trigonal ordered ZnSe0.5Te0.5 (space group P3m1, No. 156) by GGA-PBEsol => C13 32.41 GPa, C33 110.7 GPa, C44 20.87 GPa
hexagonal KSr2AsI2 (space group P-6m2, No. 187) by GGA-PBEsol => C13 11.68 GPa, C33 46.92 GPa, C44 13.62 GPa, Voigt-Reuss-Hill Poisson ratio ν_VRH 0.264, isotropic aggregate V_P 3.195 km/s, shear sound speed (polycrystalline) 1.810 km/s